{"compound": "low-density amorphous structure of InGaZnO4 at 5.53 grams per cubic centimetre", "system": "O atom (bonded to 1 In, 1 Ga and 1 Zn; 2.69 Å from the defect) at an O vacancy (charge 0; the missing O was bonded to 2 In and 1 Ga; nearest metals Ga at 1.8 Å, In at 1.8 Å, In at 2.7 Å, Ga at 2.9 Å and Zn at 3.3 Å)", "method": "DFT (r2SCAN)", "remark": "such values missed their lab check; a learned potential made the glass", "quadrupole coupling C_Q of ¹⁷O [MHz]": -2.61, "field-gradient asymmetry η": 0.34}